formula	symmetry	functional	remark	ΔE_mix vs. P-31m Mo2Ge and P-31m Mo2B [meV atom⁻¹]
Mo6B2Ge	P312, No. 149	LAK	doubtful: it includes the strain energy of another functional's geometry	168.4